crystal	space group	theory	ν of the strongest IR band [cm⁻¹]	infrared intensity I_IR of the strongest IR-active phonon [km/mol]	IR intensity summed over all modes [km/mol]	maximum polar LO phonon wavenumber [cm⁻¹]
CoF2	P4_2/mnm	r2SCAN+U and HSE06	411	329	672	533
Mg2Cd3Se5	I-4m2	r2SCAN+rVV10 and r2SCAN	280	726	2059	320
PdSrTeO6	P312	DFT-r2SCAN	501	2909	4924	690
MgSr2TeO6	C2/m	DFT-r2SCAN	318	802	6303	774
CaZn2P2O8	P-1	DFT-r2SCAN	1014	1157	7880	1196
PdBaF5	P-1	DFT-r2SCAN	531	230	1278	621
Ag3BO3	R-3c	DFT-r2SCAN	1220	2315	4023	1289
AlSbO4	Cmmm	DFT-r2SCAN	487	1614	4828	842